CaHf9Mg2P3 (P-3m1, No. 164) by MACE-MPA-0 (machine-learned potential) → ΔEf -0.22 eV atom⁻¹
zinc-blende indium mononitride by r²SCAN+D3(BJ) → ΔEf -0.12 eV atom⁻¹; vs measured: InN (P63mc): formation enthalpy = -4.8 kcal/mol (298 K)
Cr5Nb (Cmmm, No. 65) by revTPSS (remark: doubtful: it includes the strain energy of another functional's geometry) → ΔEf 0.11 eV atom⁻¹
GaIn4Sb5 (R-3m, No. 166) by PET-MAD-S 1.6 (machine-learned potential) → ΔEf -0.02 eV atom⁻¹
Al3BIn2N6 (R3, No. 146) by RPA@r²SCAN (remark: doubtful: it includes the strain energy of another functional's geometry) → ΔEf -0.88 eV atom⁻¹
PbSnTe2 (Pmm2, No. 25) by PET-OMat-S (machine-learned potential) → ΔEf -0.35 eV atom⁻¹
Al4Ca2In3Li (P-4m2, No. 115) by r²SCAN+rVV10 → ΔEf -0.26 eV atom⁻¹
Mn2OsSi (F-43m, No. 216) by SevenNet-l3i5 (machine-learned potential) → ΔEf -0.31 eV atom⁻¹
Pb2AgCuS2F2 (P-4m2) by LAK → ΔEf -1.30 eV atom⁻¹
CaPtRhSi2 (I-4m2, No. 119) by PBEsol → ΔEf -0.99 eV atom⁻¹
Ga3SiV2 (Fdd2, No. 43) by SevenNet-0 (machine-learned potential) → ΔEf -0.21 eV atom⁻¹
AgAlCd2Se4 (I-42m, No. 121) by LDA → ΔEf -0.55 eV atom⁻¹